Calculated properties

1. PbSe (100)/CaO (100) junction, lattice match 2: r²SCAN+rVV10 work of separation 0.507 J/m², shortest distance across 2.49 Å, interface dipole 1.20 eV
2. BaMoO3 (110)/Ru (0001) junction, lattice match 2: r²SCAN+rVV10 work of separation 2.08 J/m², shortest distance across 2.00 Å, contact potential -1.77 eV
3. Cu (111)/orthorhombic CsPbBr3 (010) junction: r²SCAN+rVV10 shortest distance across 2.55 Å, interface dipole 0.0182 eV
4. R-3m RbErS2(10-14) on R-3m Ba3As2O8(01-12): r²SCAN+rVV10 with HSE06 band edges (remark: 4f levels left out) valence offset (film less substrate) 2.41 eV, conduction offset (film less substrate) -0.696 eV